Ti(0001) with adsorbed OH and no other surface species or termination layer, non-dissociative adsorption, θ = 0.84 nm⁻²
functional: r2SCAN+rVV10
remark: the slab's magnetism is unchecked; the slab's magnetism is probably much exaggerated; at best metastable, as a reacted form is lower in r2SCAN+rVV10
adsorption-induced work function change: -0.35 eV
modulus of the adsorbate's Hirshfeld-projected spin magnetic moment: 0.10 μB

Me-amd adsorbed on Al/Ni-terminated NiAl(110) precovered with 12.8 Al per nm², 0.94 nm² cell, Me-amd: N,N'-dimethylacetamidinate
functional: rev-vdW-DF2
work function change upon adsorption, ΔΦ: -0.80 eV
highest harmonic vibrational frequency of the adsorbate: 3003 cm-1